First-principles data

Within HSE06 hybrid DFT, Ag2HgGeTeSSe2 (space group P1) (remark: doubtful: it includes the strain energy of another functional's geometry) is found to have a ΔE$_{mix}$ vs. C2 Ag$_{2}$HgGeS$_{2}$Se$_{2}$ and C2 Ag$_{2}$HgGeTe$_{2}$Se$_{2}$ of 7.623 meV per atom.